Calculations on KTlAg$_{2}$Cl$_{6}$ (R3) with r²SCAN+rVV10 yield an electron effective mass m* of 0.74 mₑ.
Calculations on CaCd2Br6 (C2/m) with r²SCAN+rVV10 yield a density of states effective mass of holes of 6.7 mₑ, an effective density of states at the valence band edge at 300 K of 4.4e+20 per cm³ and a VB1–VB2 splitting of 0.00 eV.
Calculations on KBO$_{2}$ (R$\bar{3}$c) with r²SCAN yield an electron effective mass m* of 0.58 mₑ.
With r²SCAN, we obtain for La$_{2}$Rh$_{3}$IrGa$_{4}$ (P$\bar{4}$m2) a La-5d N(E$_{F}$) per eV per La atom of 0.70, a La-4f N(E$_{F}$) per eV per La atom of 0.073, a Rh-4d N(E$_{F}$) per eV per Rh atom of 0.25, an Ir-5d N(E$_{F}$) per eV per Ir atom of 0.25, a Ga-4s N(E$_{F}$) per eV per Ga atom of 0.050 and a Ga-4p N(E$_{F}$) per eV per Ga atom of 0.31.